DFT results

At the r²SCAN level, the (211) surface of V6CoNi [Pm-3] (no spin) shows a surface energy per unit area of 3.12 J/m². At the r²SCAN level, Sr3Zn3Al2 [Cmcm] shows a calculated density of 4.10 g/cm^3, a decomposition energy (negative if stable) of 19 meV atom⁻¹, a cohesive energy of 2.37 eV per atom and a D(E_F) of 0.49 per eV per atom. At the HSE06 level, As4 Ga4 S1 Zn1 [R3m, #160] shows a computed E_g of 1.35 eV. At the r2SCAN, from the Fermi surface level, Au5 In1 Zn1 [Cmcm, #63] shows a ⟨ħω_p⟩ of 6.86 eV. According to r²SCAN, a Li4 O8 Sn3(112̄0) slab [R3̄m, #166] has a surface energy per unit area of 0.35 J/m². At the r²SCAN level, Ag2 Ge1 Te3 [Cmc2₁, #36] shows an electron-phonon coupling strength calculated with r2SCAN at a hole concentration of 0.1 per atom of 0.38, a logarithmic average frequency of the Eliashberg function α²F(ω) from r2SCAN with 0.1 doped holes per atom of 4.9 meV, an anisotropic T_c at a doping of 0.1 holes per atom (r2SCAN) of 0.1 K and a r2SCAN T_c for p-type doping of 0.1 holes per atom of 0.1 K. At the PBEsol level, Ba1 Cu2 K1 Te4 [I4mm, #107] shows a total magnetic moment per atom of 0.00 μB per atom. At the the spin-polarised Bethe-Salpeter equation (on G0W0's levels from HSE06) level, Mo1 O5 P1 [P4/n, #85] shows a lowest d–d excitation energy from the Bethe–Salpeter equation of 1.33 eV. At the r²SCAN level, Cu2 Ni3 Se8 [R3̄m, #166] shows a volume per atom of 18.7 Å³ per atom. At the r2SCAN+rVV10 level, Ba1 Br3 Cs1 [R3c, #161] shows a modulus of rigidity (G) of 3 GPa and an E-modulus of 9 GPa. At the PBEsol level, Zr6FeGa2 [P-62m] shows a mean linear thermal expansion coefficient at room temperature (full QHA, PBEsol) of 9.5 10⁻⁶/K and a PBEsol share of the thermal expansion from γ > 0 modes offset by γ < 0 modes at room temperature of 1 %. According to r²SCAN, Cd1 Ge1 Na2 O4 [I4̄, #82] has a modulus of rigidity (G) of 21 GPa and an E-modulus of 58 GPa. At the r²SCAN level, Ba7Pd5 [C2/m] shows a modulus of rigidity (G) of 10 GPa and an E-modulus of 27 GPa. According to PBEsol, a S2 Sc3 Se1(103) slab [Immm, #71] has a surface energy per unit area of 0.55 J/m². At the r2SCAN, with independent particles level, Ti3Mn2In [P4/mmm] shows a thin-film extinction coefficient (k) at λ = 365 nm of 3.61 and a film refractive index at 365 nm of 3.06. According to HSE06, sodium lanthanum sulfate [P1̄, #2] has a computed E_g of 7.62 eV. According to r²SCAN, Ga3 Mn1 [P4₂/mnm, #136] has a volume per atom of 16.6 Å³ per atom. According to HSE06, As2 Ga4 Ge1 Te1 [I4̄2m, #121] has a computed E_g of 1.00 eV. According to HSE06, Ag2 Si1 Te4 Zn1 [I4̄, #82] (carriers: electrons) has a min[E_CB2(k) − E_CB1(k)] for k near the CBM (HSE06, up to 5 eV) of 0.84 eV. At the HSE06 level, As1 Ni1 O4 [I4₁md, #109] (remark: without scattering by spins) shows a lattice thermal conductivity along the a axis at room temperature from the Boltzmann transport equation with HSE06 of 6.67 W m-1 K-1, a HSE06-BTE κ_l ∥ b at room temperature of 6.67 W m-1 K-1, a HSE06 lattice thermal conductivity κ_lat in the c direction at room temperature from the phonon Boltzmann equation of 19.42 W m-1 K-1, an average isotopically pure lattice thermal conductivity at room temperature (BTE, HSE06) of 11.04 W m-1 K-1 and a maximum directional lattice thermal conductivity κ_lat at room temperature (BTE with HSE06 force constants) of 19.42 W m-1 K-1. At the r2SCAN+rVV10 level, chalcopyrite copper indium telluride shows a calculated density of 6.04 g/cm^3, a decomposition energy (negative if stable) of -27 meV atom⁻¹ and a cohesive energy of 3.28 eV per atom. In experiments on CuInTe2 (I-42d), the density is 6.1 g/cm³ (chalcopyrite) and the cohesive energy is 2.78 eV per atom (mass spectrometry). According to r2SCAN, for the best-conducting or the mean polarisation, zirconium silicon sulfide [P4/nmm, #129] (remark: above a zero of ε1 at 1.09 eV that is too damped to count) has a lowest plasmon energy (best-conducting or mean polarization) of 19.67 eV. At the r2SCAN+rVV10 level, β-Ga2Se3 [Cc] shows a formation enthalpy of -0.69 eV per atom. When Ga2Se3 (phase not stated) is measured, the formation enthalpy is -406 kJ/mol (298 K, emf cell). According to Boltzmann equation in PET-MAD, on a structure that the potential relaxed and DFT didn't, with Mg's mass set to 112.4, magnesium telluride [F4̄3m, #216] (temperature: 300, mass of: Mg, mass: 112.4) has a proportion of lattice thermal conductivity due to intermode tunnelling at room temperature (Boltzmann transport, ML interatomic potential, modified mass for one element) of 1.11 %, a relative contribution of four-phonon processes to the scattering of heat-carrying modes at room temperature, from the Boltzmann transport equation with a machine-learned potential and one element's atomic mass modified of 19.6 %, a Λ_50 at room temperature (phonon BTE, MLIP, mass of one element changed) of 115.4 nm, an a-axis lattice thermal conductivity at room temperature (BTE, machine-learned potential, atomic mass of one element modified) of 9.57 W m-1 K-1, a lattice thermal conductivity along the b axis at room temperature from the Boltzmann transport equation using a machine-learning potential with the atomic mass of one element changed of 9.57 W m-1 K-1 and a phonon thermal conductivity in the c direction at room temperature from the Boltzmann transport equation using a machine-learned interatomic potential, with one element's mass altered of 9.57 W m-1 K-1. At the r²SCAN level, Ag2 Ge1 S2 Te1 [Imm2, #44] shows a modulus of rigidity (G) of 14 GPa and an E-modulus of 38 GPa. According to r2SCAN+rVV10, Rb1 Te2 Y1 [P6₃/mmc, #194] has a bulk modulus B_0 of 32 GPa. At the r²SCAN level, a Ge1 Se4 Th5(010) slab [Immm, #71] shows a surface energy per unit area of 0.71 J/m². According to HSE06, In2GeS [I-42d] has a computed direct band gap of 0.61 eV. At the r2SCAN+rVV10 level, Ge1 Sc2 Te4 [I4̄2d, #122] shows a volume per atom of 29.6 Å³ per atom. According to r2SCAN+rVV10, a Hg2 Th1(0001) slab [P6₃/mmc, #194] has a surface energy per unit area of 1.48 J/m². At the r²SCAN level, F9 Li4 V2 [P3̄c1, #165] shows a volume per atom of 10.0 Å³ per atom. According to r²SCAN, Cd1 In1 Sb1 Te1 [Pmn2₁, #31] (temperature: 300) has a highest principal lattice thermal conductivity (LTC) at room temperature from an r2SCAN phonon BTE calculation of 5.46 W m-1 K-1, an isotope-pure κ_ph at room temperature, averaged over directions (BTE, r2SCAN) of 5.07 W m-1 K-1, a τ_4ph⁻¹/τ_tot⁻¹ for heat-carrying modes (r2SCAN-BTE, T = 300 K) of 19.8 %, a r2SCAN BTE mean free path Λ_50 at 50% thermal conductivity accumulation at room temperature of 194.0 nm, a r2SCAN-BTE κ_l ∥ a at room temperature of 5.46 W m-1 K-1 and a lattice contribution to the thermal conductivity along b at room temperature (Boltzmann transport, r2SCAN meta-GGA) of 4.52 W m-1 K-1.